Simulation summary

When Zn5Al2S8 (I-4m2) (element: S) is calculated with DFT (r2SCAN), the avg. screening shift (S 2p3/2) is 0.91 eV.
We ran DFT (r2SCAN) on Ag4Bi2O5 (Pnna) and found that its density is 8.48 g/cm3, its signed distance to the hull of all other phases (positive above) is 6 meV atom⁻¹ and its crystal binding energy relative to isolated atoms is 3.42 eV/atom.
We ran rev-vdW-DF2 on GeS2 (P21/c) and found that its density is 3.12 g/cm3 and its signed distance to the hull of all other phases (positive above) is 12 meV atom⁻¹. Experimentally, GeS2 (orthorhombic, Fdd2) has a density of 3.01 g/cm³ (298 K).
When AgCu2PS4 (Pmn21) is calculated with hybrid DFT (HSE06), the valence band complexity factor Nv*K* from HSE06 is 1.0, the minimum effective mass of holes over all directions at the HSE06 level is 0.57 m_0, the HSE06 hole effective mass along the heaviest direction is 1.30 m_0, the min[E_VB1(k) − E_VB2(k)] for the top two valence bands near the VBM (HSE06) is 0.04 eV, the assured p-type complexity factor at the HSE06 level is 1.0 and the assured hole DOS mass mdh calculated with the HSE06 hybrid functional is 0.74 m_0.
We ran DFT (r2SCAN) on the (21-31) facet of ZrTi3 (P63/mmc) and found that its work function is 3.58 eV.
We ran BEEF-vdW against the same structure relaxed again on ScCuSn (P63mc) (compare: structure) and found that its E − E_ref in BEEF-vdW (ref: lower-energy structure in the trial report) is -5 meV atom⁻¹.
We ran hybrid DFT (HSE06) on Ra2Ac2O5 (Cmce) and found that its computed Eg^dir is 4.49 eV, its density is 9.48 g/cm3 and its signed distance to the hull of all other phases (positive above) is 48 meV atom⁻¹.
When NdHfSbO6 (P312) is calculated with DFT (r2SCAN), the K0 is 147 GPa.
We ran DFT (r2SCAN) on SmAuIn (P-62m) and found that its modulus of elasticity in shear is 38 GPa and its E is 99 GPa.
When Ru2B3 (P63/mmc) is calculated with DFT (r2SCAN), the net magnetic moment μ is 0.00 μB/atom.
We ran hybrid DFT (HSE06) on SrGa2O(BO3)2 (R-3c) and found that its computed band gap Eg is 5.75 eV.
We ran HSE06 with spin-orbit coupling where it matters, at 300 K on PrCd3P3 (P63/mmc) (remark: without spin-orbit coupling) and found that its m*_DOS,h (HSE06) is 0.72 m_0.
When the (10-10) facet of Zn35FeO36 (P3m1) is calculated with DFT (r2SCAN), the surface energy is 1.07 J/m2.
We ran r2SCAN+U on spinel CdCr2O4 (Fd-3m) and found that its density is 5.81 g/cm3 and its signed distance to the hull of all other phases (positive above) is -42 meV atom⁻¹. In experiments on it, the density is 5.79 g/cm³ (cubic, 290 K).
When YBi17Sc6O36 (P1) is calculated with r2SCANh, the computed band gap Eg is 3.51 eV.
When Fe2Pt (I4/mmm) (face: (0 0 1)) is calculated with DFT (r2SCAN), the ⟨γ⟩_Wulff is 1.95 J/m2, the flatness of the equilibrium crystal habit is 1, the crystal elongation from the Wulff construction is 1.039, the Wulff shape sphericity Ψ is 0.94, the nanoparticle formation energy (size 5 nm) is 0.004 eV/atom and the area fraction of {001} facets in the Wulff shape is 3 %.